Calculated properties

PBEsol ΔSCF on r2SCAN+rVV10 geometries run on Ru(0001) with one hcp-bound O atom per four top-layer Ru atoms (2×2 periodicity), surface Ru atom (bonded to 2 H and 9 Ru; 1.2 Å below the adsorbate-free surface's top heavy atom) beside the adsorbed product of the step H2 → H* + H* (H2 dissociates at a bond to H), surface concentration Γ = 0.99 nm⁻² (remark: the product may have lower forms) finished: ruthenium 3d5/2 electron binding energy below the Fermi level after calibration against a single experimental peak = 279.56 eV, ruthenium 3d5/2 core-electron binding energy shift (ΔCEBE) from the same level in the substrate = -0.43 eV
RPBE ΔSCF on r2SCAN+rVV10 geometries run on clean RuAl(110) surface, surface Ru atom (bonded to 6 Al and 4 Ru, and to O of the adsorbate; 0.1 Å above the adsorbate-free surface's top heavy atom) beside intact adsorbed N2O, surface concentration Γ = 1.00 nm⁻² (remark: its lab check passed, but had no case like this; its calibration, in a metal, may not carry over; at best metastable, as a reacted form is lower) finished: ruthenium 3d5/2 electron binding energy below the Fermi level after calibration against a single experimental peak = 279.05 eV